{"compound": "ordered MoSe1.5Te0.5", "space_group": "P3m1, no. 156", "system": "-3% (0001) biaxial strain, out-of-plane dimension fixed", "method": "PBE+D3(BJ)", "energy relative to the unstrained cell [meV/atom]": 26.96, "mean in-plane stress, positive in tension [GPa]": -7.231}
{"compound": "In4Ga2P3Sb3", "space_group": "Cm", "system": "+0.8% biaxial strain in the (001) plane", "method": "LAK", "energy relative to the unstrained cell [meV/atom]": 1.113, "mean in-plane stress, positive in tension [GPa]": 0.762}
{"compound": "LiNbO3", "space_group": "C2/m", "system": "+1.6% uniaxial strain along [100]", "method": "DFT (PBEsol)", "energy relative to the unstrained cell [meV/atom]": 1.222, "uniaxial stress, positive in tension [GPa]": 2.461}
{"compound": "NiPt3Si4", "space_group": "Pm, no. 6", "system": "biaxial ε_∥ = -2.4%, (001) plane", "method": "MACE-MPA-0 (machine-learned potential)", "energy relative to the unstrained cell [meV/atom]": 13.55, "mean in-plane stress, positive in tension [GPa]": -6.440}